* Ba2VO3H (Immm, No. 71), under 12 GPa: PBEsol+DMFT largest lasting magnetic moment of any d shell in the paramagnetic regime 1.951 Bohr magnetons, instantaneous d-shell moment (maximum over sites) 2.212 Bohr magnetons
* KAg3CdC6N6 (P312, No. 149): GW (G0W0 from HSE06) calculated min. direct gap 5.377 eV
* sodium calcium iridium hydride NaCaIrH6 (P4/nmm, No. 129): GGA-PBEsol GH 27.17 GPa, VRH-averaged elastic modulus E 66.12 GPa, highest Γ-point phonon frequency of the simulation cell 2053 cm-1, configurational energy (F-43m ordering taken as zero) 5.247 meV atom⁻¹, Poisson's ratio (Voigt–Reuss–Hill average) 0.217, longitudinal sound velocity vl (polycrystalline) 4.017 km s⁻¹
* niobium vanadium iodide NbVI6 (P-31m, No. 162), ε_[11-20] = -1.5%, uniaxial: DFT-LDA net magnetic moment μ 0.37 μB per atom
* TaRhCoCd (I-4m2), on the lattice of TaRhCoZn: BEEF-vdW net magnetic moment μ 0.00 μB per atom
* V-Mo compound V11Mo (Immm, No. 71), ε_[010] = +1.5%, uniaxial: SevenNet-l3i5 (machine-learned potential) strain energy per atom 1.443 meV atom⁻¹, uniaxial stress σ (positive in tension) 2.232 GPa
* FeCo3 (P63/mmc): PET-OMat-S (machine-learned potential) C44 59.63 GPa, Poisson's ratio (Voigt–Reuss–Hill average) 0.283, longitudinal sound velocity vl (polycrystalline) 5.207 km s⁻¹, polycrystalline shear wave velocity 2.864 km s⁻¹, θD from elastic constants 427.2 K
* P2TeSeS (C2/m, No. 12): PBEsol+D3(BJ) (remark: doubtful: it relaxed to a cell whose proportions differ from the given one's by over 8%) heat of formation -0.11 eV/atom
* MoSn2S2Se4 (C2/m, No. 12): HSE (remark: doubtful) spin polarization ratio near the Fermi energy 88.25 %
* palladium monotelluride (F-43m, No. 216): RPA@r2SCAN heat of formation -0.04 eV/atom [lab value: PdTe (kotulskite, P63/mmc): formation enthalpy = -37.7 kJ/mol (298.15 K)]
* niobium arsenide (Cmcm, No. 63): AM05 density of states within about 0.4 eV of the Fermi energy 0.518 states/eV per atom
* Mg2Sb2O7 (C2/m, No. 12): optB88-vdW electron effective mass 0.31 mₑ
* Ni-Mg compound Ni7Mg (Fm-3m, No. 225), -0.5% (001) biaxial strain: EAM (force field) strain energy per atom 0.215 meV atom⁻¹, ⟨σ∥⟩ (tension positive) -0.557 GPa
* Mo2Co3Si Laves phase: WC (remark: doubtful: it includes the strain energy of another functional's geometry) heat of formation -0.33 eV/atom
* Si5S6 (C2/m, No. 12), ε_[100] = -1.6%, uniaxial: r²SCAN distance from Si to its farthest first-shell neighbor 2.751 angstrom, average transverse strain -0.001 %
* MgCrMn2B4 (Pmmm): SOGGA density of states within about 0.2 eV of the Fermi energy 0.451 states/eV per atom
* C4H6O2 (Fdd2, No. 43), under 4 GPa: rVV10 calculated min. direct gap 4.623 eV
* vanadium tantalum carbide V2TaC2 (C2/c, No. 15): BEEF-vdW calculated band gap 0.00 eV
* Ti-Rh-Co compound Ti5Rh4Co (P4/mmm, No. 123): GGA-PBEsol density of states within about 0.2 eV of the Fermi energy 1.163 states/eV per atom, spin polarization ratio near the Fermi energy -0.33 %
* Ni-Co-Al compound NiCo3Al4 (P4/mmm, No. 123): r2SCAN+rVV10 calculated band gap 0.00 eV
* HfZrCo2Cu2Zn2 (P-4m2, No. 115): GGA-PBEsol atomic volume 13.8 Å3/atom
* PrMgPO (R-3m, No. 166): MACE-MPA-0 (machine-learned potential) GH 47.83 GPa, VRH-averaged elastic modulus E 122.2 GPa, C11 138.3 GPa, C12 66.10 GPa, C13 57.94 GPa, C33 191.2 GPa
* titanium dichloride (Fmm2, No. 42), (010) in-plane biaxial strain of +1%, no out-of-plane cell relaxation: DFT-LDA calculated band gap 0.76 eV
* vanadium dioxide(R), +1.2% [110]/[001] shear strain: r²SCAN average nearest-neighbour interatomic distance 1.910 angstrom, minimum first-shell distance around V 1.906 angstrom, distance from V to its farthest first-shell neighbor 1.929 angstrom